DFT results

Q: What does r2SCAN + transition-state theory with r2SCAN vibrations give for LaSi₂ (I4₁/amd) (0.2 at.% excess La) (remark: this method missed its lab check on diffusion in compounds; leaves out a mechanism that could be faster; a lower path may exist)?
A: The in-plane (basal) diffusion activation energy Q of Si at 300 °C (net atomic transport, not tracer) is 0.60 eV, the log10 D of Si (D in cm²/s, net transport, not tracer) at 100 °C, perpendicular to the c axis is -12.2, the log10 D of Si (D in cm²/s, net transport, not tracer) at 300 °C, perpendicular to the c axis is -9.4, the log10 D of Si (D in cm²/s, net transport, not tracer) at 400 °C, perpendicular to the c axis is -8.6, the basal-plane Arrhenius prefactor of the net-transport diffusivity of Si, not tracer is 8e-05 cm²/s and the basal-plane activation volume ΔV* of the net-transport diffusion coefficient of Si (not the tracer coefficient) is -0.11 atomic volumes.

Task: estimate the RPBE + transition-state theory with r2SCAN vibrations result for TiSi (Pnma) (stoichiometric crystal) (remark: the same calculation in r2SCAN missed its lab check on diffusion in compounds; leaves out a mechanism that could be faster; a lower path may exist).
Answer: activation energy for net-transport (not tracer) diffusion of Si along the a axis at 300 °C 4.66 eV, log10 D_Si (cm²/s) at 100 °C, ∥ a, net transport, not tracer -62.2, log10 D_Si (cm²/s) at 300 °C, ∥ a, net transport, not tracer -40.3 and log10 D_Si (cm²/s) at 400 °C, ∥ a, net transport, not tracer -34.2

Q: What does RPBE + transition-state theory with r2SCAN vibrations give for YSi (Cmcm) (0.2 at.% excess Si) (remark: the same calculation in r2SCAN missed its lab check on diffusion in compounds; a lower path may exist)?
A: The local Arrhenius slope −kB ∂ln D/∂(1/T) at 300 °C for net-transport, non-tracer D of Si along c is 1.94 eV, the log10 D_Si (cm²/s) at 100 °C, ∥ c, net transport, not tracer is -31.9, the log10 D_Si (cm²/s) at 300 °C, ∥ c, net transport, not tracer is -22.9 and the log10 D_Si (cm²/s) at 400 °C, ∥ c, net transport, not tracer is -20.3.

Task: estimate the PBEsol + transition-state theory with r2SCAN vibrations result for ScSi (Cmcm) (0.2 at.% excess Sc) (remark: the same calculation in r2SCAN missed its lab check on diffusion in compounds; a lower path may exist).
Answer: Arrhenius activation energy of the b-axis net-transport diffusion coefficient (not the tracer one) of Si at 300 °C 3.68 eV, log10 of the mass-transport (non-tracer) diffusion coefficient of Si along the b axis in cm²/s at 100 °C -51.3, log10 of the mass-transport (non-tracer) diffusion coefficient of Si along the b axis in cm²/s at 300 °C -34.0 and log10 of the mass-transport (non-tracer) diffusion coefficient of Si along the b axis in cm²/s at 400 °C -29.2

Q: What does RPBE + transition-state theory with r2SCAN vibrations give for PdSi (Pnma) (0.2 at.% excess Si) (remark: the same calculation in r2SCAN missed its lab check on diffusion in compounds; a lower path may exist)?
A: The Arrhenius activation energy of the b-axis net-transport diffusion coefficient (not the tracer one) of Si at 300 °C is 1.12 eV, the log10 of the mass-transport (non-tracer) diffusion coefficient of Si along the b axis in cm²/s at 100 °C is -22.5, the log10 of the mass-transport (non-tracer) diffusion coefficient of Si along the b axis in cm²/s at 300 °C is -17.3 and the log10 of the mass-transport (non-tracer) diffusion coefficient of Si along the b axis in cm²/s at 400 °C is -15.7.

Q: What does r2SCAN + transition-state theory with r2SCAN vibrations give for RhSi (P2₁3) (0.2 at.% excess Si) (remark: this method missed its lab check on diffusion in compounds; a lower path may exist)?
A: The activation energy for net-transport (not tracer) diffusion of Si at 300 °C is 2.96 eV, the log₁₀ of the Si diffusivity for net mass transport (not the tracer diffusivity) in cm²/s at 100 °C is -37.9, the log₁₀ of the Si diffusivity for net mass transport (not the tracer diffusivity) in cm²/s at 300 °C is -23.9, the log₁₀ of the Si diffusivity for net mass transport (not the tracer diffusivity) in cm²/s at 400 °C is -20.0, the frequency factor D0 for net Si transport (not the tracer value) is 100 cm²/s and the activation volume ΔV* of the net-transport diffusion coefficient of Si (not the tracer coefficient) is 1.87 atomic volumes.

Q: What does PBEsol + transition-state theory with r2SCAN vibrations give for HfSi (Pnma) (0.2 at.% excess Si) (remark: the same calculation in r2SCAN missed its lab check on diffusion in compounds; a lower path may exist)?
A: The local Arrhenius slope −kB ∂ln D/∂(1/T) at 300 °C for net-transport, non-tracer D of Si along c is 3.86 eV, the log10 D_Si (cm²/s) at 100 °C, ∥ c, net transport, not tracer is -57.8, the log10 D_Si (cm²/s) at 300 °C, ∥ c, net transport, not tracer is -39.6 and the log10 D_Si (cm²/s) at 400 °C, ∥ c, net transport, not tracer is -34.5.

Task: estimate the RPBE + transition-state theory with r2SCAN vibrations result for LuSi (Cmcm) (0.2 at.% excess Lu) (remark: the same calculation in r2SCAN missed its lab check on diffusion in compounds; a lower path may exist).
Answer: activation energy for net-transport (not tracer) diffusion of Si along the a axis at 300 °C 3.12 eV, log10 D_Si (cm²/s) at 100 °C, ∥ a, net transport, not tracer -45.0, log10 D_Si (cm²/s) at 300 °C, ∥ a, net transport, not tracer -30.1 and log10 D_Si (cm²/s) at 400 °C, ∥ a, net transport, not tracer -26.1

Q: What does r2SCAN + transition-state theory with r2SCAN vibrations give for Zr₂Si (I4/mcm) (0.2 at.% excess Zr) (remark: this method missed its lab check on diffusion in compounds; a lower path may exist)?
A: The in-plane (basal) diffusion activation energy Q of Si at 300 °C (net atomic transport, not tracer) is 5.24 eV, the log10 D of Si (D in cm²/s, net transport, not tracer) at 100 °C, perpendicular to the c axis is -72.9, the log10 D of Si (D in cm²/s, net transport, not tracer) at 300 °C, perpendicular to the c axis is -48.1, the log10 D of Si (D in cm²/s, net transport, not tracer) at 400 °C, perpendicular to the c axis is -41.3, the basal-plane Arrhenius prefactor of the net-transport diffusivity of Si, not tracer is 0.01 cm²/s and the basal-plane activation volume ΔV* of the net-transport diffusion coefficient of Si (not the tracer coefficient) is 0.76 atomic volumes.

Task: estimate the PBEsol + transition-state theory with r2SCAN vibrations result for W₅Si₃ (I4/mcm) (0.2 at.% excess W) (remark: the same calculation in r2SCAN missed its lab check on diffusion in compounds; leaves out a mechanism that could be faster; a lower path may exist).
Answer: in-plane (basal) diffusion activation energy Q of Si at 300 °C (net atomic transport, not tracer) 5.81 eV, log10 D of Si (D in cm²/s, net transport, not tracer) at 100 °C, perpendicular to the c axis -81.1, log10 D of Si (D in cm²/s, net transport, not tracer) at 300 °C, perpendicular to the c axis -53.7 and log10 D of Si (D in cm²/s, net transport, not tracer) at 400 °C, perpendicular to the c axis -46.1

Task: estimate the r2SCAN + transition-state theory with r2SCAN vibrations result for NiSi (Pnma) (0.2 at.% excess Ni) (remark: this method missed its lab check on diffusion in compounds; a lower path may exist).
Answer: local Arrhenius slope −kB ∂ln D/∂(1/T) at 300 °C for net-transport, non-tracer D of Si along c 2.05 eV, log10 D_Si (cm²/s) at 100 °C, ∥ c, net transport, not tracer -29.9, log10 D_Si (cm²/s) at 300 °C, ∥ c, net transport, not tracer -20.2, log10 D_Si (cm²/s) at 400 °C, ∥ c, net transport, not tracer -17.5, D0 of Si for net transport (not tracer), ∥ c 0.006 cm²/s and activation volume ΔV* of the net-transport diffusion coefficient of Si along c (not the tracer coefficient) 1.02 atomic volumes

Task: estimate the PBEsol + transition-state theory with r2SCAN vibrations result for Ti₅Si₃ (P6₃/mcm) (0.2 at.% excess Ti) (remark: the same calculation in r2SCAN missed its lab check on diffusion in compounds; a lower path may exist).
Answer: local Arrhenius slope −kB ∂ln D/∂(1/T) at 300 °C for net-transport, non-tracer D of Si along c 3.26 eV, log10 D_Si (cm²/s) at 100 °C, ∥ c, net transport, not tracer -47.2, log10 D_Si (cm²/s) at 300 °C, ∥ c, net transport, not tracer -32.0 and log10 D_Si (cm²/s) at 400 °C, ∥ c, net transport, not tracer -27.7